First-principles data

YAgSn in P63mc | r2SCAN | unscreened plasma energy of free electrons 1.80 eV | least unscreened plasma energy over polarisations 1.25 eV | lowest plasmon 12.87 eV | sunlight absorbed by an opaque piece 50 % | daylight through a 10 nm film 18 % | width of hyperbolic range 0.00 eV
ScRu2Ga in Fm-3m | r2SCAN | unscreened plasma energy of free electrons 5.44 eV | lowest plasmon 1.98 eV | width of clear window above plasmon 0.00 eV | plasmonic quality −ε1/ε2 at 633 nm 0.19 | sunlight absorbed by an opaque piece 38 % | daylight through a 10 nm film 44 %